Calculated properties

DFT (r2SCAN) gives a freestanding [0001]-oriented nanowire, 0.82 nm in diameter, of Al3Ir intermetallic (space group P63/mmc) (27 atoms per repeat, as Al20Ir7) (remark: partly reconstructed from the ideal cut) an average change in bond distances from the unrelaxed bulk cut to the optimized geometry of 0.8 % and a maximum wire width measured from nucleus to nucleus of 7.7 Å.
DFT (r2SCAN) predicts that an O atom (bonded to 2 In and 2 Zn; 3.81 Å from the defect) at interstitial H (charge +1; as a hydroxyl; nearest metals Zn at 2.4 Å, Zn at 2.5 Å, Zn at 2.5 Å, In at 2.6 Å and Zn at 2.6 Å) in a-InZnO (In:Zn = 1:2) (remark: not checked against measurements; a learned potential made the glass; without the cell's charged background, about 0.2 eV higher per unit of positive charge; with the core hole its sign may differ) has an initial-state oxygen 1s core-electron binding energy minus its mean value in the film without defects of 0.20 eV and a change in the atom's initial-state O 1s binding energy on introducing the defect of 0.11 eV.
hybrid DFT (HSE06) predicts that an added F atom (bonded to 2 Ga at 2.06 to 2.16 Å with an angle of 121°; 1.3 Å into the GaN from the interface at the Ga face (0001) of GaN) at an N vacancy with added F (charge +2; 1.3 Å into the GaN from the interface at the Ga face (0001) of GaN) in a stack of Al2O3/GaN(0001) (remark: one small model of the interface; the glass has partly ordered) has an IAO atomic charge of fluorine in the electronic ground state of -0.45 e.
DFT (r2SCAN) gives an O atom (bonded to 4 In; 3.59 Å from the defect) at an O vacancy (charge +2; the missing O was bonded to 2 In and 1 Ga; nearest metals Ga at 1.3 Å, In at 2.4 Å, In at 2.5 Å, Zn at 2.9 Å and In at 3.3 Å) in amorphous In-Ga-Zn oxide (In:Ga:Zn = 10:1:1) (remark: such values missed their lab check; a learned potential made the glass; includes a lasting rearrangement of the glass; the sign means little, as η is near 1) a C_Q(¹⁷O) of -1.05 MHz and an EFG asymmetry parameter η of 0.96.
HSE06 on r²SCAN geometries gives an O atom (bonded to 2 In and 2 Zn at 2.04 to 2.11 Å) in a-InZnO (In:Zn = 2:1) (defect-free, quenched sample 4) (remark: such values missed their lab check; a learned potential made the glass) a C_Q(¹⁷O) of 2.20 MHz.
HSE06 ΔSCF predicts that an added F atom (bonded to 1 Al at 1.79 Å and 1 Ga at 1.92 Å with an angle of 164°; 0.6 Å into the Al0.25Ga0.75N from the interface at the Ga face (0001) of Al0.25Ga0.75N) at an N vacancy with added F (charge 0; 0.6 Å into the Al0.25Ga0.75N from the interface at the Ga face (0001) of Al0.25Ga0.75N) in a stack of Al2O3/Al0.25Ga0.75N(0001) (remark: atoms' shifts narrowly missed their lab check; one small model of the interface; the glass has partly ordered) has a F 1s core-level energy below the Al0.25Ga0.75N valence band maximum, with one-point calibration to experiment of 683.90 eV.
hybrid DFT (HSE06) predicts that the V_Al–Be_Al center in w-AlN (charge -1, spin 3/2, about Cs symmetry, nucleus: N with 3 Al at 1.85 to 1.86 Å, 3.47 Å from the atom with the most spin, mean of 2 alike) (remark: a state with opposed spins is lower; the ground state is unsure) has an isotropic part of the nitrogen-14 hyperfine tensor of 10.3 MHz, a ¹⁴N anisotropic hyperfine constant b (A∥ = a + 2b) of 8.47 MHz, a C_Q(¹⁴N) of 3.53 MHz, an EFG asymmetry parameter η of 0.04, a ∫(ρ↑ − ρ↓) dV over the atom's Voronoi cell of 0.547 electrons and a spin-up minus spin-down s occupation in the atom's PAW sphere of 0.018 electrons.
TASK predicts that an O vacancy near the amorphous SiO2/β-Ga2O3(010) interface (2.4 Å into the β-Ga2O3 from interface 1, at a site bonded to 4 Ga) (remark: one site in one model; the same calculation in HSE06 missed its lab check) has a spacing of the (q/q−1) and (q+1/q) charge transition levels, U_eff = ε(q/q−1) − ε(q+1/q), at q = +1 of -0.76 eV.
r²SCAN+rVV10 on rev-vdW-DF2 geometries predicts that an ordered monolayer of the carboxylic acid C7HF5O2 (R-COOH → RCOO* + ½ H2, R = pentafluorophenyl) on clean Ag(111) single-crystal surface (remark: not checked against measurements; a small difference, which magnifies errors) has an incremental reaction energy per added molecule (2.78 → 3.47 nm⁻², negative if exothermic) of -1.5 eV and an incremental reaction energy per added molecule (3.47 → 3.97 nm⁻², negative if exothermic) of -1.5 eV.
r²SCAN on HSE06 geometries gives the V_O–Hf_Al center in sapphire (Al2O3) (charge -2, spin 1/2, about C1 symmetry, nucleus: O with 3 Al at 1.83 to 1.99 Å and 1 Hf at 2.11 Å, 2.11 Å from the atom with the most spin) a ¹⁷O NQCC of 2.94 MHz and a ∫(ρ↑ − ρ↓) dV over the atom's Voronoi cell of 0.070 electrons.
TASK on r²SCAN geometries gives GaAlAs2 (space group P-4m2) in which Si replaces 3.12% of the Ga atoms (3.4×10²⁰ cm⁻³) (ordered alloy, periodic array of neutral dopants, at the undoped r2SCAN lattice, no spin-orbit coupling) (remark: the same calculation in HSE06 missed its lab check) a computed doped-minus-undoped band gap difference using the host-like band edges of -0.051 eV.
r²SCAN on r²SCAN+rVV10 geometries predicts that a Cl atom (bonded to Ta, and to Si of the surface; Cl-Ta 2.45 Å, Cl-surface Si 2.24 Å; one of 2 alike) of intact adsorbed TaCl5 on bare β-Si3N4(0001) (coverage 0.67 per nm²) (remark: the surface is metastable, as it has a lower form; partly dissociated, with a bond stretched by over 18%) has a ground-state Bader charge of Cl of -0.64 e, a Bader charge of Cl with the core hole (hole charge included) of -0.01 e, a ΔN_Bader of the adsorbate (core-hole state minus ground state, overestimates charge transfer) of 0.29 and an initial-state Cl 2p3/2 CLS range over like atoms (max − min) of 0.20 eV.